DFT results

formula & case & theory & shortest distance from the molecule's Hf to an inhibitor's H [Å] & height of the precursor's Hf above the undisturbed layer's top heavy atom [Å] & net Bader charge of the adsorbed molecule [e] \\
\hline
Ru(0001), with a quarter layer of O in hcp hollows (2×2) & tetrakis(dimethylamido)hafnium adsorbed on a full inhibitor layer of aniline (bound by aniline → C6H6N* + ½ H2; 4.0 per nm²), 1.76 nm² cell & r2SCAN+rVV10 & 3.23 & 3.2 & 0.01 \\